formula & space group & case & experiment & theory & result \\
\hline
β-tantalum heminitride & - & - & Ta2N (phase not stated): bulk modulus 360 GPa & DFT-r2SCAN & B_0 302 GPa \\
Sc₂ZrN(001) surface & Immm & - & - & DFT-r2SCAN & γ_surf 1.39 J/m² \\
GdCuO₃ & Pnma & - & - & DFT-HSE06 & ΔE_f -1.98 eV per atom \\
VNi₂₇Si₂₆ & Pm3̄m & spin polarisation off & - & DFT-r2SCAN & density ρ 6.61 g cm⁻³; cohesion energy 4.92 eV per atom; density of states at the Fermi level 0.316 per eV per atom \\
Ba₃P₆O₆N₈ & P3̄ & - & - & DFT-HSE06 & computed band-gap energy 6.02 eV \\
BePt7(SO4)8 & P-1 & (010) surface & - & DFT-r2SCAN & γ_surf 0.58 J/m² \\
Mg₂NiO₃ & C2/m & - & - & DFT-r2SCAN & B_0 182 GPa \\
Mg₂Zn₃SeS₄(312) surface & Cm & - & - & DFT-r2SCAN & γ_surf 0.57 J/m² \\